Calculated properties

[LDA] CdSTe2Zn2 (C222), +1% (001) biaxial strain: N(E) within ~0.2 eV of EF = 0.019 states/eV per atom, strain-induced change in total energy = 1.238 meV per atom, mean in-plane stress σ∥ (positive = tensile) = 0.824 GPa
[r²SCAN+SOC] HfNi2Si4Zr (P4mm), pressure: 4 GPa: N(E) within ~0.2 eV of EF = 0.565 states/eV per atom